compound	method	remark	energy of the highest occupied state relative to the bulk valence-band top [eV]	E_LUL − E_CBM,bulk [eV]
Σ21 (541)[-111] symmetric tilt grain boundary in diamond-cubic Si	DFT-PBEsol	from thin grains and few k-points, so it can be tenths of an eV off; the cell has a built-in field; may depend on the cell's size	-0.05	0.20